Calculated properties

At the r2SCAN+rVV10 level, the band of the bend of OH bonded to Hf (the higher in wavenumber of 2 such; one mode per cell) at the reacting site after the step Hf-O-H* + SiMe3(NMe2) → Hf-O-SiMe3* + HNMe2 (earlier: HfCl4 binds at O-H and loses Cl as HCl, then H2O replaces the grafted group's Cl with OH, releasing HCl (three times)) on OH-terminated α-cristobalite SiO2(101) with 4.9 single Si-OH groups per nm² (1.6 nm² cell) (remark: the product may have lower forms; less sure, as it couples to atoms that were held) shows a share of the assigned vibration in the band of 75 %.